DFT results

Q: What does r2SCAN+D3(BJ) give for HfZrVTe6 in Cm (AFM, alternating (010) planes)?
A: The calculated density is 6.888 g/cm³ and the avg. NN distance rNN is 2.820 Å.

Q: What does r2SCAN give for Zn2Hg3SeTe4 in Immm?
A: The calculated density is 8.597 g/cm³, the avg. NN distance rNN is 2.876 Å, the a-axis lattice constant is 4.113 Å, the b lattice parameter is 5.845 Å, the lattice parameter c is 21.24 Å and the ⟨dNN⟩ (Zn site, 6-fold coordination) is 2.871 Å.